Crystal & Space group & Method & Largest lasting moment of a d shell in the paramagnet [μB] & Largest instantaneous moment of a d shell [μB] \\
\hline
H4CrO2Br2 & C2/m & PBEsol+DMFT & 3.933 & 3.983 \\